## LuCuO2 (R-3m)
a fit to the RPA's screening (on r²SCAN's bands) results
inverse range of the screening: 1.37 Å⁻¹